| Formula | System | Theory | Remark | Result |
|---|---|---|---|---|
| low-density a-InGaZnO4 (ρ = 4.75 g/cm³) | O atom (neighbours Ga at 1.89 Å (which has 4 O), Zn at 2.00 Å (2 O), Zn at 2.13 Å (4 O), In at 2.21 Å (5 O); 2.5 Å from the defect) at an O vacancy (charge 0; the missing O was bonded to 2 In and 1 Zn; nearest metals Zn at 1.6 Å, In at 1.9 Å, In at 2.5 Å, Ga at 3.0 Å and Ga at 3.5 Å), 1 eV broadening, energy scale calibrated to ZnO's measured peak | LAK with a full core hole on r2SCAN geometries | not checked against measurements; a learned potential made the glass | O K-edge XANES peak height (absolute cross section, peak 1 of 3) 0.73 Mb; O K-edge absorption cross section at the 2nd of 3 peaks 1.04 Mb; maximum cross-section of the 3rd of 3 peaks in the O K-edge absorption spectrum 0.39 Mb |
| amorphous multicomponent oxide with In, Ga and Zn cations in a mole ratio of 10:1:1 | O atom (neighbours In at 2.16 Å (which has 5 O), In at 2.18 Å (5 O), Zn at 2.22 Å (5 O), In at 2.29 Å (6 O); 2.15 Å from the defect) at an O vacancy (charge +2; the missing O was bonded to 2 In and 1 Zn; nearest metals Zn at 1.7 Å, In at 2.5 Å, In at 2.6 Å, In at 3.4 Å and In at 3.5 Å), 1 eV broadening, energy scale calibrated to ZnO's measured peak | r2SCAN with half a core hole | not checked against measurements; a learned potential made the glass | O K-edge XANES peak height (absolute cross section, peak 1 of 2) 1.29 Mb; O K-edge absorption cross section at the 2nd of 2 peaks 0.75 Mb |
| amorphous multicomponent oxide with In, Ga and Zn cations in a mole ratio of 1:4:1 | O atom (neighbours Ga at 1.92 Å (which has 4 O), Zn at 1.95 Å (4 O), Ga at 2.00 Å (5 O), Ga at 2.01 Å (4 O); 2.87 Å from the defect) at an O vacancy (charge 0; the missing O was bonded to 2 Ga; nearest metals Ga at 1.7 Å, Ga at 1.7 Å, Zn at 2.7 Å, Ga at 2.9 Å and Zn at 3.1 Å), 1 eV broadening, energy scale calibrated to ZnO's measured peak | r2SCAN with half a core hole | not checked against measurements; a learned potential made the glass | O K-edge XANES peak height (absolute cross section, peak 1 of 2) 1.25 Mb; O K-edge absorption cross section at the 2nd of 2 peaks 1.07 Mb |
| amorphous In-Zn oxide (In:Zn = 1:1) | O atom (neighbours In at 2.02 Å (which has 5 O), In at 2.05 Å (5 O), Zn at 2.09 Å (5 O), Zn at 2.33 Å (5 O); 2.54 Å from the defect) at an O vacancy (charge +2; the missing O was bonded to 3 In and 1 Zn; nearest metals Zn at 1.8 Å, In at 2.5 Å, In at 2.7 Å, In at 2.7 Å and Zn at 3.0 Å), 1 eV broadening, energy scale calibrated to ZnO's measured peak | LAK with a full core hole on r2SCAN geometries | not checked against measurements; a learned potential made the glass; includes a lasting rearrangement of the glass | O K-edge XANES peak height (absolute cross section, peak 1 of 4) 0.73 Mb; O K-edge absorption cross section at the 2nd of 4 peaks 0.83 Mb; maximum cross-section of the 3rd of 4 peaks in the O K-edge absorption spectrum 0.65 Mb; maximum cross-section of the 4th of 4 peaks in the O K-edge absorption spectrum 0.41 Mb |
| amorphous oxide of In and Ga in the atomic ratio 1:2 | O atom (neighbours Ga at 1.82 Å (which has 4 O), Ga at 2.07 Å (6 O), In at 2.12 Å (6 O)), defect-free, quenched sample 2, 1 eV broadening, energy scale calibrated to ZnO's measured peak | r2SCAN with a full core hole | not checked against measurements; a learned potential made the glass | O K-edge XANES peak height (absolute cross section, peak 1 of 3) 0.88 Mb; O K-edge absorption cross section at the 2nd of 3 peaks 0.92 Mb; maximum cross-section of the 3rd of 3 peaks in the O K-edge absorption spectrum 0.85 Mb |
| amorphous oxide of Ga and Zn in the atomic ratio 2:1 | O atom (neighbours Ga at 1.84 Å (which has 4 O), Ga at 1.89 Å (3 O), Zn at 2.05 Å (4 O); 2.44 Å from the defect) at an O vacancy (charge 0; the missing O was bonded to 2 Ga and 1 Zn; nearest metals Ga at 1.4 Å, Ga at 1.7 Å, Zn at 2.1 Å, Ga at 3.5 Å and Ga at 3.8 Å), 1 eV broadening, energy scale calibrated to ZnO's measured peak | r2SCAN with half a core hole | not checked against measurements; a learned potential made the glass | O K-edge XANES peak height (absolute cross section, peak 1 of 4) 1.00 Mb; O K-edge absorption cross section at the 2nd of 4 peaks 0.94 Mb; maximum cross-section of the 3rd of 4 peaks in the O K-edge absorption spectrum 0.86 Mb; maximum cross-section of the 4th of 4 peaks in the O K-edge absorption spectrum 0.66 Mb |
| amorphous multicomponent oxide with In, Ga and Zn cations in a mole ratio of 3:1:2 | O atom (neighbours Ga at 1.94 Å (which has 4 O), In at 2.22 Å (5 O), In at 2.22 Å (5 O), In at 2.30 Å (6 O); 1.67 Å from the defect) at an O vacancy (charge +2; the missing O was bonded to 2 In, 1 Ga and 1 Zn; nearest metals In at 2.0 Å, Ga at 2.1 Å, In at 2.6 Å, Zn at 2.8 Å and Zn at 3.2 Å), 1 eV broadening, energy scale calibrated to ZnO's measured peak | LAK with a full core hole on r2SCAN geometries | not checked against measurements; a learned potential made the glass; includes a lasting rearrangement of the glass | O K-edge XANES peak height (absolute cross section, peak 1 of 2) 1.19 Mb; O K-edge absorption cross section at the 2nd of 2 peaks 0.69 Mb |
| amorphous multicomponent oxide with In, Ga and Zn cations in a mole ratio of 2:3:1 | O atom (neighbours Zn at 1.90 Å (which has 4 O), Ga at 2.06 Å (5 O), In at 2.15 Å (6 O), In at 2.33 Å (6 O)), defect-free, quenched sample 6, rearranged to a lower form, 1 eV broadening, energy scale calibrated to ZnO's measured peak | r2SCAN with half a core hole | not checked against measurements; a learned potential made the glass | O K-edge XANES peak height (absolute cross section, peak 1 of 3) 1.16 Mb; O K-edge absorption cross section at the 2nd of 3 peaks 1.05 Mb; maximum cross-section of the 3rd of 3 peaks in the O K-edge absorption spectrum 0.48 Mb |